DFT results

* zinc-blende GeSi (F-43m), Cr substitutional on Si, ordered alloy, defect charge 0, spin quantum number 1, close to Td: PBEsol on HSE06 geometries (remark: may be spin-contaminated) net spin on all the Cr atoms 2.91 electrons, net spin on all the Ge atoms -0.62 electrons, net spin on all the Si atoms -0.29 electrons